We ran r2SCAN on Sr2CdPbTe4 (P2/m) and found that its mean electron effective mass is 0.29 m_e.
When Sr2SnPbO6 (Cm) is calculated with PBEsol, the mean electron effective mass is 0.34 m_e.